Calculated properties

the reaction MoH2* → MoH* + H* on Mo/N-terminated β-Mo2N(001) by RPBE//rev-vdW-DF2 (remark: this method puts whole depositions too far uphill) => Δ$_r$E for separately adsorbed species 0.59 eV
bare Mo(110), reaction MoOCl4 → MoOCl3* + Cl* at a full inhibitor layer of ethanol (bound by EtOH → C2H5O* + ½ H2; 5.9 per nm²), 1.54 nm² cell by optB88-vdW//r²SCAN+rVV10 (remark: not checked against measurements; a product has no bond to the surface, and might desorb; the inhibitors move aside, over an unknown barrier) => ΔE$_{rxn}$ (separated reactants → adsorbed products) -2.92 eV
the reaction BHOC(CH3)(CHC(CH3)(O))* → acac* + BH* on Ru(0001), acac: acetylacetonate by rev-vdW-DF2 (remark: not checked against measurements) => Δ$_r$E for separately adsorbed species 0.56 eV
amorphous HfO$_2$ film surface with an areal OH density of 6.7/nm², reaction O-[C6H11]* + HfCp(NMe2)3 → O-Hf(C5H5)(NMe2)2* + [C6H11]NMe2 (HfCp(NMe2)3 = (cyclopentadienyl)tris(dimethylamido)hafnium) at a full inhibitor layer of 3-hexyne (bound by hexyne + H* → C6H11*; 2.5 per nm²), slab cell with a surface area of 1.19 nm² by ωB97M-V//r²SCAN+rVV10 (remark: not checked against measurements; one patch of a glass that a learned potential made; the separated products may be too high) => ΔE$_{rxn}$ (separated reactants → separated products) -0.38 eV
bare TiN(100) surface, reaction ZrCl4 → ZrCl3* + Cl* at a full inhibitor layer of butanethiol (bound by BuSH → C4H9S* + ½ H2; 5.6 per nm²), less one molecule per cell,, slab cell with a surface area of 1.78 nm² by rev-vdW-DF2//r²SCAN+rVV10 (remark: not checked against measurements; other bonds change too; the inhibitors move aside, over an unknown barrier; the reference layer relaxed to a lower form) => ΔE$_{rxn}$ (separated reactants → adsorbed products) -0.33 eV
TiF$_3$* → TiF$_2$* + F* on the Al-terminated Al$_3$Ti(110) surface by r²SCAN+rVV10//rev-vdW-DF2 (remark: this method puts whole depositions too far uphill; may include the slab's own magnetism) => Δ$_r$E for separately adsorbed species 0.63 eV
reaction dmap* → CH3N(CH3)CH2C(CH3)O* + H* on Al/Ni-terminated NiAl(110), dmap: 1-dimethylamino-2-propoxide by RPBE//rev-vdW-DF2 (remark: not checked against measurements) => Δ$_r$E for separately adsorbed species 0.83 eV
CH$_2$OH* dissociation into CH$_2$* and OH* on the Ni/Si-terminated NiSi(111) surface by r²SCAN+rVV10//rev-vdW-DF2 (remark: not checked against measurements) => Δ$_r$E for separately adsorbed species -1.84 eV